Calculated properties

1. Sr3Mn2IrO9 (space group P-3m1): DFT (r2SCAN) mean spins with what they induce (Mn) 2.5 μB
2. Ra2ScO3Cl (space group P4/nmm): DFT (r2SCAN) electron mass (in the ab plane) 0.54 m_e, electron mass (along c) 1.6 m_e
3. Sn2Sb2Te4S (space group P-3m1): r2SCAN+rVV10 electron density of states mass 0.19 m_e, effective density of conduction states at 300 K 2.1e+18 per cm³, distance to the next conduction band 0.21 eV, hole mass 0.10 m_e, hole density of states mass 0.095 m_e, effective density of valence states at 300 K 7.3e+17 per cm³
4. NaAu2 (space group Fd-3m): DFT (r2SCAN) states at the Fermi level 0.25 per eV per atom
5. Ca2PuO4 (space group Pbam): r2SCAN+U nearest neighbours (Pu–O) 2.19 Å, nearest neighbours (Ca–O) 2.31 Å
6. SrCu6Al6 (space group Immm): DFT (r2SCAN) elastic constant (C11) 211 GPa, elastic constant (C12) 50.1 GPa, elastic constant (C13) 60.0 GPa, elastic constant (C22) 242 GPa, elastic constant (C23) 25.2 GPa, elastic constant (C33) 225 GPa
7. Zr5PdIn4 (space group P4/mmm): DFT (r2SCAN) unscreened plasma energy of free electrons 4.18 eV, least unscreened plasma energy over polarisations 3.11 eV, lowest plasmon 14.06 eV, sunlight absorbed by an opaque piece 45 %, daylight through a 10 nm film 28 %, width of hyperbolic range 0.00 eV
8. dicesium sodium hexacyanocobaltate (space group P2_1/c): DFT (r2SCAN) bulk over shear modulus 2.74, longitudinal sound speed 3.46 km/s, transverse sound speed 1.71 km/s, mean sound speed 1.92 km/s, Debye temperature 213 K, minimum lattice thermal conductivity 0.53 W/(m K)
9. CaIrAl4 (space group Pmma): DFT (r2SCAN) shear modulus 57.5 GPa, Young's modulus 142 GPa, Poisson ratio 0.23, density 5.06 g/cm³, hydrostatic bulk modulus 87.6 GPa, universal anisotropy index 0.39
10. Nb2MoCr (space group Imma): DFT (r2SCAN) magnetisation 0.088 T, spin polarisation at Fermi level -28 %
11. YMgRu (space group P-62m): DFT (r2SCAN) resistivity times mean free path along worst axis 22.2 ×10⁻¹⁶ Ω m²
12. BaZn2GaAl (space group I-4m2): DFT (r2SCAN) interband ε2 (0.5 eV) 28, interband ε2 (0.75 eV) 18, interband ε2 (1 eV) 19, interband ε2 (1.25 eV) 26, interband ε2 (1.5 eV) 23, interband ε2 (2 eV) 19
13. Zr3C2Bi (space group P6_3/mmc): DFT (r2SCAN) (remark: metallic, and in good metals electrons carry most of the heat) bulk over shear modulus 1.77, longitudinal sound speed 5.57 km/s, transverse sound speed 3.16 km/s, mean sound speed 3.52 km/s, Debye temperature 409 K, minimum lattice thermal conductivity 1.0 W/(m K)
14. Ca3Cr2O7 (space group Cmc2_1): r2SCAN+U elastic constant (C44) 103 GPa, elastic constant (C55) 93.8 GPa, elastic constant (C66) 86.0 GPa
15. C10H8BiCl3N2 (space group P-1): hybrid DFT (HSE06) computed band gap 3.46 eV
16. HgAlTe2 (space group I4/mcm): r2SCAN+rVV10 states at Fermi level with spin-orbit coupling 0.23 per eV per atom
17. Nb12Zn3Sn (space group Pmmm): DFT (r2SCAN) wavelength (dip in reflectance) 480 nm, reflectance (dip in reflectance) 55 %
18. Co7NiSi16 (space group Fm-3m): DFT (r2SCAN) unscreened plasma energy of free electrons 5.96 eV, sunlight absorbed by an opaque piece 43 %, daylight through a 10 nm film 56 %, mean interband ε2 from 800 to 2500 nm 13
19. ZrTi4N6 (space group Cmcm): DFT (r2SCAN) bulk modulus 262 GPa
20. NiTeO4 (space group P2/m): r2SCAN+U+rVV10 largest spin moment within a sphere 1.69 μB
21. La3YMg4 (space group P4/mmm): DFT (r2SCAN) interband ε2 (0.5 eV) 51, interband ε2 (0.75 eV) 31, interband ε2 (1 eV) 34, interband ε2 (1.25 eV) 36, interband ε2 (1.5 eV) 27, interband ε2 (2 eV) 17
22. Tl2(SH)Cl (space group P2_1/m): r2SCAN+rVV10 shifted to the HSE06 gap refractive index at long wavelengths 2.41, electronic permittivity 5.79, refractive index at 589 nm 2.62, birefringence at long wavelengths 0.199, birefringence at 589 nm 0.320, onset of direct absorption at 1 per μm 2.47 eV
23. CaPdPtGe2 (space group P4/nmm): DFT (r2SCAN) electrons per atom (filled shells, Pd 4d) 9.3, band centre from the Fermi level (filled shells, Pd 4d) -3.54 eV, electrons per atom (filled shells, Pt 5d) 9.0, band centre from the Fermi level (filled shells, Pt 5d) -4.12 eV, electrons per atom (filled shells, Ge 4s) 1.5, band centre from the Fermi level (filled shells, Ge 4s) -9.03 eV
24. Pt3ZnB (space group R-3m): DFT (r2SCAN) mean interband ε2 from 800 to 2500 nm 41